Q: What does r2SCAN+rVV10 give for monoclinic WCu3As4 (space group No. 8)?
A: The crystal density is 8.46 g cm⁻³, the E_hull (compound itself excluded from the hull) is 44 meV/atom, the cohesive energy of the solid is 4.12 eV per atom and the N(E_F) is 0.28 per eV per atom.

Q: What does r2SCAN+U give for triclinic InVO3 (space group No. 2)?
A: The formation energy from the elements is -2.2 eV per atom.